Within PBE+U, Li<sub>2</sub>CoMnF<sub>7</sub> in C2/m is found to have an E<sub>f</sub> of -2.74 eV per atom.
Cs<sub>2</sub>NaFeF<sub>6</sub> in Fm-3m was studied in WC, where its highest spin moment of any atom equals 4.115 μ_B.
Within WC, YZn<sub>3</sub>C<sub>2</sub> in P6/mmm is found to have an average volume per atom of 12.7 Å3/atom.
Within PBE, SbAlPAs in R3m is found to have an E<sub>f</sub> of -0.10 eV per atom.